Calculated properties

When a Ca_Hf center in tetragonal HfNi2Si2 in I4/mmm, no. 139 (1/5 substitution) is calculated with DFT (PBEsol), the electronic DOS in a window of about ±0.4 eV centered on the Fermi energy is 0.573 states/eV per atom.
When the (10-11) face of rhombohedral MoPd4 in R-3m, no. 166 (7.1 Å thick film) is calculated with HSE06 hybrid DFT, the calculated bandgap is 0.0 eV.
When the (100) face of tetragonal Ir2PdSi2 in P4/mbm, no. 127 (17.5 Å thick film) is calculated with DFT (PBEsol), the vacuum work function is 5.1 eV.
When an Ag_Pd center (12-fold site) in tetragonal Pd5InGe in P4/mmm, no. 123 (1/20 substitution) is calculated with r2SCAN meta-GGA, the a-axis length is 4.032 angstrom, the length of lattice vector c is 6.970 angstrom, the average bond length at the dopant site (12 nearest neighbors) is 2.861 angstrom and the atomic volume change ΔΩ/Ω0 is 0.514 %.